LuCo2B2C (I4/mmm)
functional: r2SCAN
ΔH_f: -0.42 eV/atom

potassium lead lanthanum fluoride (KPbLaF6) (Imm2, No. 44)
functional: r2SCAN
volumetric mass density: 5.33 g/cm^3
formation energy with respect to competing phases: 16 meV/atom

Si: the Si(001) surface with 1 Sb, 1 Si and 3 H added, structure 8f566d
functional: r2SCAN
energy relative to the initial configuration: -2.29 eV

ZIF with zinc centers, fluorine at ring sites 4 and 5, and chlorine at site 2
functional: PBE-D4
ε_static: 2.13
density (calc.): 1.39 g/cm^3
LCD: 10.1 angstrom